{"compound": "fragmentation of surface-bound SiH3N(CH3)2 into N(CH3)2 and SiH3 adsorbates on Si-terminated Mo3Si(110) after preadsorption of 7.4 × 10¹⁴ Br atoms/cm²", "system": "1.35 nm² cell", "method": "harmonic transition-state theory on r2SCAN+rVV10//rev-vdW-DF2", "remark": "the same calculation in rev-vdW-DF2 missed its lab check on clean surfaces' barriers; may be too fast, as any rise to the separated fragments isn't counted", "log10 kf(200 °C) in s⁻¹": -25.8, "log10 kf(300 °C) in s⁻¹": -19.7, "log10 kf(400 °C) in s⁻¹": -15.4, "log10 of the reactive uptake coefficient at 300 °C, excluding site blocking by the layer": -32.4}